First-principles data

With r2SCAN+U, we obtain for trigonal TiNpSrO₆ (No. 163) a nearest-neighbour Ti–O distance of 1.97 angstrom, a nearest-neighbour Np–O distance of 2.06 angstrom and a nearest-neighbour Sr–O distance of 2.55 angstrom. Calculations on cubic PuNaCs₂Br₆ (No. 225) with r2SCAN+U yield a nearest-neighbour Pu–Br distance of 2.86 angstrom, a nearest-neighbour Na–Br distance of 2.88 angstrom and a nearest-neighbour Cs–Br distance of 4.06 angstrom. Calculations on tetragonal NiCoHfSi₂ (No. 119) with r²SCAN yield a nearest-neighbour Co–Si distance of 2.24 angstrom, a nearest-neighbour Ni–Si distance of 2.24 angstrom and a nearest-neighbour Hf–Si distance of 2.88 angstrom. Calculations on monoclinic MnCuCl₅ (No. 15) with r2SCAN+U+rVV10 yield a nearest-neighbour Cu–Cl distance of 2.24 angstrom and a nearest-neighbour Mn–Cl distance of 2.30 angstrom. With r²SCAN, we obtain for Au2Pb (Fd-3m) a NN Au–Au separation of 2.84 angstrom and a nearest-neighbour Au–Pb distance of 3.33 angstrom. With r²SCAN, we obtain for orthorhombic Pt₃Sr₄Ge (No. 25) a nearest-neighbour Pt–Ge distance of 2.48 angstrom, a NN Pt–Pt separation of 2.75 angstrom and a nearest-neighbour Sr–Pt distance of 3.07 angstrom. Calculations on monoclinic C₈H₁₆N₂O₈S₂ (No. 14) with r2SCAN+rVV10 yield a nearest-neighbour H–O distance of 1.02 angstrom, a nearest-neighbour H–N distance of 1.06 angstrom, a nearest-neighbour C–H distance of 1.09 angstrom, a nearest-neighbour C–N distance of 1.34 angstrom and a nearest-neighbour O–S distance of 1.45 angstrom. With r2SCAN+rVV10, we obtain for triclinic C₂₂H₂₆Cl₂N₆Pd (No. 2) a nearest-neighbour H–C distance of 1.08 angstrom, a NN N–N separation of 1.32 angstrom, a nearest-neighbour N–C distance of 1.36 angstrom, a NN C–C separation of 1.39 angstrom, a nearest-neighbour Pd–C distance of 2.03 angstrom and a nearest-neighbour Pd–Cl distance of 2.33 angstrom. With r2SCAN+U, we obtain for RaNiO2 (Cmcm) a nearest-neighbour Ni–O distance of 1.89 angstrom and a nearest-neighbour Ra–O distance of 2.77 angstrom. With r²SCAN, we obtain for orthorhombic CuCe₂LaN₄ (No. 63) a nearest-neighbour Cu–N distance of 1.99 angstrom, a nearest-neighbour Ce–N distance of 2.32 angstrom and a nearest-neighbour La–N distance of 2.53 angstrom. Calculations on tetragonal Y₂LaAs₂ (No. 127) with r2SCAN+rVV10 yield a nearest-neighbour Y–As distance of 2.99 angstrom and a nearest-neighbour La–As distance of 3.07 angstrom. With r²SCAN, we obtain for Ti2Pd2Cu3 (C2/m) a NN Cu–Cu separation of 2.52 angstrom and a nearest-neighbour Ti–Pd distance of 2.65 angstrom. Calculations on orthorhombic TiScLiO₄ (No. 74) with r²SCAN yield a nearest-neighbour Ti–O distance of 1.95 angstrom, a nearest-neighbour Li–O distance of 1.97 angstrom and a nearest-neighbour Sc–O distance of 2.09 angstrom. With r2SCAN+rVV10, we obtain for C26H26Br2O2P2 (P-1) a nearest-neighbour H–O distance of 1.03 angstrom, a nearest-neighbour C–H distance of 1.08 angstrom, a NN C–C separation of 1.39 angstrom, a nearest-neighbour P–O distance of 1.56 angstrom and a nearest-neighbour H–Br distance of 1.98 angstrom. With r²SCAN, we obtain for hexagonal Mn₁₂Er₂P₇ (No. 174) a nearest-neighbour Mn–P distance of 2.30 angstrom and a nearest-neighbour Er–P distance of 2.85 angstrom. With r²SCAN, we obtain for Fe2ZnAl (Cmmm) a NN Al–Al separation of 2.58 angstrom, a NN Fe–Fe separation of 2.58 angstrom and a NN Zn–Zn separation of 2.58 angstrom.